Computed values

Task: estimate the PBE result for NiAg (I41/amd).
Answer: density of electronic states g(E) within roughly 0.2 eV on either side of the Fermi level 1.177 states/eV per atom, mean carrier speed at the Fermi energy 2.196 10⁵ m/s, electron spin polarization in an energy window around EF -53.60 % and maximum site-projected spin moment 0.236 μ_B